PBEsol run on MgZnO2 (Cmmm), -0.75% equibiaxial strain in (001) (remark: without LO-TO splitting) finished: maximum zone-center phonon frequency (no LO-TO splitting) = 599 cm^-1
CAM-B3LYP run on MgZn2S3 (P3m1), on the lattice of MgCd2S3 (remark: without LO-TO splitting) finished: maximum zone-center phonon frequency (no LO-TO splitting) = 338 cm^-1
rMS-RPBEl run on BaCu2As2 (P4/nmm) finished: D(E) averaged from about 0.2 eV below to about 0.2 eV above E_F = 0.382 states/eV per atom
HSE06 run on NbPtAl2 (P4/mmm), -0.75% [001] uniaxial strain (remark: without LO-TO splitting) finished: maximum zone-center phonon frequency (no LO-TO splitting) = 345 cm^-1
LDA run on InGaAlN3 (P3m1), under an applied pressure of 2.5 GPa finished: V/N = 12 Å3/atom
HSE06+D3(BJ) run on MgZnPb2Br8 (C2/m), -1.5% [010] uniaxial strain finished: lowest zone-center optical phonon frequency (negative if imaginary) = 29.28 cm^-1
optB88-vdW run on YScHf (I4mm) finished: V/N = 25 Å3/atom
HSE06 run on GaAl7N8 (Cmmm) finished: calculated direct band gap = 5.290 eV
PBEsol run on vacancy-ordered double perovskite caesium hexachlorogermanate finished: calculated band-gap energy = 2.2 eV
r2SCAN run on LiTaSe2 (P-6m2) finished: formation enthalpy = -1.1 eV atom⁻¹
r2SCAN run on Cu2MnSiSe4 (I-42m), -0.8% equibiaxial strain in (001) finished: largest atomic spin magnetic moment = 4.409 Bohr magnetons, E_strained − E_unstrained = 0.715 meV atom⁻¹, mean biaxial stress (tension positive) = -0.670 GPa
SOGGA run on C49 hafnium disilicide (Cmcm) finished: lowest zone-center optical phonon frequency (negative if imaginary) = 119.6 cm^-1